Calculated properties

HSE06 predicts that KTlAl2O4 (Pbca) has a calculated electronic band gap of 4.03 eV.
r²SCAN+rVV10 predicts that CsSbTe4 (P-1) has a calculated electronic band gap of 0.61 eV.
rev-vdW-DF2 predicts that Hg5S4O14 (C2) has a calculated electronic band gap of 1.73 eV.
HSE06 predicts that Pd5As2Se8 (C2/c) has a calculated electronic band gap of 0.69 eV.
r2SCAN predicts that Cs2Sc(HPO3)2Cl (P-3) has a calculated electronic band gap of 5.55 eV.
HSE06 gives 8H-SiC a calculated electronic band gap of 2.65 eV. As measured, it has a band gap of 2.86 eV (8H, indirect, exciton gap).
HSE06 predicts that BAsO3 (R3) has a calculated electronic band gap of 5.43 eV.
DD-RSH-CAM with spin-orbit coupling gives BaTiF6 (R-3m) a calculated electronic band gap of 10.55 eV.